Simulation summary

Q: What does r²SCAN+rVV10 with HSE06 band edges give for the LuNbO4(110)/PtS(110) heterojunction?
A: The valence offset (film less substrate) is -2.67 eV and the conduction offset (film less substrate) is 0.971 eV.

Q: What does r²SCAN+rVV10 give for MgO2H2(0001) grown on Ge(111)?
A: The work of separation is 0.220 J/m², the shortest distance across is 2.47 Å and the interface dipole is -0.556 eV.

Q: What does r²SCAN+rVV10 with HSE06 band edges give for a Pt(001) coating on Al-ended LiAlO2(101) (γ-LiAlO2 type)?
A: The electron barrier is 4.05 eV.

Q: What does r²SCAN+rVV10 give for a CoAl(110) coating on Ti-ended Ti2AlC(0001) (211 MAX type)?
A: The work of separation is 4.74 J/m², the work of adhesion (at most twice the metal's surface energy) is 4.74 J/m², the contact angle is 39.4 degrees and the spacing is 2.28 Å.

Q: What does HSE06 give for orthorhombic perovskite scandium aluminate?
A: The calculated band gap is 6.57 eV.

Task: estimate the r²SCAN+rVV10 result for Ca(111) grown on Ti2GaC(0001).
Answer: work of separation 2.19 J/m², shortest distance across 2.98 Å and contact potential -1.57 eV

Task: estimate the HSE06 + SOC result for the GaAs1−xSbx (x = 0.75)–InxAl1−xAs (x = 0.0625) heterointerface on a (001) In0.3Ga0.7As substrate.
Answer: electron barrier from the first layer into the second -0.108 eV, hole barrier from the first layer into the second 1.25 eV, calculated first layer's gap 0.696 eV and calculated second layer's gap 1.83 eV

Task: estimate the r²SCAN+rVV10 with HSE06 band edges result for the 1L-ZrS3/TaS2 interface (remark: this method failed a lab check: a barrier's change between two contacts, against spectra).
Answer: electron barrier 1.35 eV and hole barrier 0.672 eV

Q: What does r²SCAN+rVV10 give for Al(100) grown on InSbS3(001) (remark: this method failed a lab check: work of separation)?
A: The work of separation is 0.882 J/m².

Q: What does r²SCAN+rVV10 give for R-3m RbErO2(10-14) on Pnma PbCl2(001)?
A: The work of separation is 0.760 J/m², the shortest distance across is 2.28 Å and the interface dipole is -1.66 eV.

Task: estimate the r²SCAN+rVV10 result for Im-3m Ta(100) on Fm-3m BaTe(100).
Answer: shortest distance across 2.93 Å and interface dipole 1.29 eV

Q: What does HSE06 give for ZnMnO2 in #26?
A: The calculated band gap is 2.12 eV.

Q: What does r2SCAN give for the BaSi/a-HfSiO4 interface (remark: a learned potential made the glass; this method failed a lab check: effective work function on HfO₂)?
A: The effective work function is 3.65 eV.

Q: What does r²SCAN+rVV10 give for AlGaN2(100) [wurtzite (11-20)] grown on AlN(11-20), fit 2?
A: The work of separation is 5.49 J/m², the shortest distance across is 1.88 Å and the interface dipole is 0.173 eV.

Task: estimate the r²SCAN+rVV10 with HSE06 band edges result for the BiOBr(001)/MoSe2(0001) heterojunction.
Answer: valence offset (film less substrate) -2.47 eV and conduction offset (film less substrate) -1.08 eV

Q: What does r²SCAN+rVV10 give for R-3m RbPrSe2(10-14) on P-3m1 HfS2(0001)?
A: The work of separation is 0.310 J/m², the shortest distance across is 3.39 Å and the interface dipole is -0.483 eV.